When C12H20N6O8S2Zn (space group C2/m) is calculated with r2SCAN+rVV10, the number of electrons in occupied 3d states per Zn atom is 10, the occupied Zn 3d band center relative to the valence band maximum is -4.33 eV, the number of electrons in occupied 2p states per C atom is 2.6, the occupied C 2p band center relative to the valence band maximum is -5.38 eV, the number of electrons in occupied 2p states per O atom is 4.8 and the occupied O 2p band center relative to the valence band maximum is -3.98 eV. We ran r2SCAN+rVV10 on Ni2InTe3 (space group P-3m1) and found that its DOS-weighted average of E − EF over occupied Te 5s states is -11.90 eV, its number of electrons in occupied 5p states per Te atom is 4.2 and its DOS-weighted average of E − EF over occupied Te 5p states is -3.73 eV. When Y5Ge3O (space group P63/mcm) is calculated with r2SCAN, the elastic constant C11 is 198 GPa, the elastic constant C12 is 49.8 GPa, the elastic constant C13 is 42.4 GPa, the elastic constant C33 is 154 GPa and the elastic constant C44 is 59.7 GPa. When Ca2CuWO6 (space group P21/c) is calculated with r2SCAN, the binding energy per atom relative to free atoms (SOC included) is 5.77 eV/atom. When Au2BiSb2 (space group R-3m) is calculated with r2SCAN+rVV10, the cell volume per atom is 27 Å³ per atom. When copper(II) hexafluoroarsenate (space group P-1) is calculated with r2SCAN+rVV10, the Nv at room temperature is 1.8e+21 per cm³ and the VB1–VB2 splitting in the spin channel of the VBM is 0.78 eV. When SrAu2(SO4)4 (space group Fddd) is calculated with r2SCAN, the energy separation ΔE to the next valence band is 0.00 eV. When La8Y2Mg (space group C2/m) is calculated with r2SCAN, the mean Bader effective charge QB of La is 0.15 e, the mean Bader effective charge QB of Y is -0.22 e and the mean Bader effective charge QB of Mg is -0.76 e.